monoclinic SiSe2 (space group C2/c), Se-site Br, 1/24 substitution by LDA (remark: doubtful: it includes the strain energy of another functional's geometry) => substitution energy 0.68 eV
rutile WO2 (space group P42/mnm), (110) surface, 7.0 Å film by GGA-PBEsol => N(E) within ~0.2 eV of EF 0.416 states/eV per atom
rhombohedral Li2HCl (space group R-3m) by PW91 (remark: doubtful: it includes the strain energy of another functional's geometry) => formation energy from the elements -1.06 eV per atom
trigonal Zn6S4SeTe (space group P3m1) by GGA-PBEsol => a 3.907 angstrom, unit-cell edge length c 19.19 angstrom